Simulation summary

We ran GGA-PBEsol on a neutral vacancy on the Pt sublattice (V_Pt) (site 2 of 3) in tetragonal Ca2HfPt4Ga3 (P-4m2) (30-atom cell) and found that its DOS within ~0.4 eV of E_F is 0.521 states/eV per atom.